{"compound": "oxygen at an interstitial site near the junction of monoclinic-phase HfO₂(001) and amorphous SiO₂", "system": "0.3 Å into the monoclinic HfO2 from interface 2, bonded to 2 Si at charge +2, bonded to 2 Si at charge -2", "method": "HSE", "remark": "one site in one model; the defect moves or rebonds away from this site; its depth differs with its charge; this method missed its lab check; includes rebonding", "optical charge-transition level (+1 → 0) above EV of m-HfO₂ [eV]": 3.35, "E(q = 0, geometry of q = +1) − E(q = 0, relaxed geometry) [eV]": 1.88, "total mass-weighted displacement, +1/0 [amu^½ Å]": 6.6}